PBEsol predicts that MgIn4GaO8 (R3m) has a DOS within ~0.4 eV of E_F of 0.087 states/eV per atom and an enthalpy of mixing ΔH_mix from the F-43m end members MgGa5O8 and MgIn5O8 of 13.30 meV atom⁻¹.
HSE06 gives a Cu2RhSe4(001) slab (No. 10) (17.1 Å thick film) a DOS within ~0.2 eV of E_F of 0.315 states/eV per atom.
MACE-MPA-0 (machine-learned potential) predicts that BaSr3Cu2As2O2 (Pm) has an average volume per atom of 22.4 Å³/atom.
r2SCAN predicts that Sc4Cu3Ag3 (Amm2) has a K_0 of 98 GPa.
PBEsol gives a MnCu2Ga(110) slab (No. 225) (8.3 Å thick film) a mean NN distance of 2.515 angstrom, a slab thickness between the outermost nuclei of 6.800 angstrom and a closest atom–atom distance of 2.499 angstrom.
r2SCAN predicts that the (010) surface of AuSb (Pnma) (7.6 Å film) has a WF of 4.65 eV.
r2SCAN+D3(BJ)+SOC gives a D024 ZrPt3(0001) slab (No. 194) (11.5 Å thick film) (remark: doubtful: it includes the strain energy of another functional's geometry) a γ_surf of 2.52 J m-2.
HSE12 predicts that a Mo3CoNi2Si3(100) slab (No. 44) (7.4 Å thick film) has a WF of 4.89 eV.
PBEsol predicts that the neutral Ga_{As} defect (next to 2 Ga and 2 In) in ordered In0.25Ga0.5Al0.25As (No. 38) (relative to the pure elements, supercell of 64 atoms) has an energy of formation of 1.82 eV.
HSE06 gives a Sn2SiGe3(100) slab (No. 119) (4.2-Å-thick slab passivated with hydrogen) (remark: doubtful: this k-mesh is coarse for a metal) a valence band maximum below the vacuum level of 5.08 eV.
PBEsol gives the (110) surface of HoVO4 (I41/amd) (5.0 Å film) a γ_surf of 0.63 J m-2.
vdW-DF2 gives a TiNb(110) slab (No. 139) (14.7 Å thick film) a DOS within ~0.2 eV of E_F of 1.648 states/eV per atom.